Simulation summary

According to PET-OMat-S (machine-learned potential), Al3P2As [I-4m2] (-0.5% (110) biaxial strain) has an average lattice thermal conductivity at 300 K of 43.87 W m-1 K-1, a κ_ph(300 K) perpendicular to the c axis of 49.82 W m-1 K-1, a lattice thermal conductivity parallel to c (300 K) of 31.96 W m-1 K-1 and an orientation-averaged phonon thermal conductivity at 300 K for isotopically pure material of 43.87 W m-1 K-1. At the r²SCAN level, Mg2ZnCdTe4 [Pm] (+1.2% biaxial strain in the (001) plane) shows a volume per atom of 33.2 Å3/atom. According to optPBE-vdW, Cd6SeSTe4 [C2] has a volume per atom of 30.1 Å3/atom. In the lab, VO2 (monoclinic M1, P21/c) shows a band gap of 0.7 eV (approximate, insulating phase below 68 C). At the HSE12s level, VO2(R) (remark: doubtful) shows a calculated band gap of 1.01 eV. At the HSE06 level, Ca6Cu2AuBi3 [Immm] shows a formation energy from the elements of -0.64 eV/atom. At the TM level, the Nb-Mo compound Nb5Mo [Cmmm] (uniaxially strained by -2.4% along [010]) shows a volume per atom of 17.3 Å3/atom. According to r²SCAN+D4, Cs4Au2PAs [Amm2] (remark: doubtful: it includes the strain energy of another functional's geometry) has a formation energy from the elements of -0.57 eV/atom. At the HSE06 level, Mg3Sc4Al [P4/mmm] shows a formation energy from the elements of -0.17 eV/atom. At the MS-PBEl level, NiSnF6 [R-3] shows a net magnetization of 0.25 μB/atom. According to r²SCAN, the In-Pt-Ag compound In2PtAg [P4/mmm] has a volume per atom of 18.9 Å3/atom. At the LDA level, the vanadium cobalt silicide VCoSi [P6_3mc] shows a density of states N(E) averaged over approximately E_F ± 0.2 eV of 0.319 states/eV per atom. According to LAK, the rhenium boride ReB3 [R-3m] has a volume per atom of 9.2 Å3/atom. At the LDA level, the vanadium boride V2B3 [Cmcm] (uniaxially strained by +1% along [100]) shows a density of states N(E) averaged over approximately E_F ± 0.2 eV of 0.404 states/eV per atom. According to SevenNet-l3i5 (machine-learned potential), Gd2AsO2 [I4/mmm] has a volume per atom of 19.0 Å3/atom. At the PBEsol level, the Ba-Rh-Sn compound BaRh2Sn [R-3m] shows a formation energy from the elements of -0.42 eV/atom. At the PBEsol level, the Ca-La-Cd-Cu compound CaLaCdCu [F-43m] shows a volume per atom of 25.2 Å3/atom.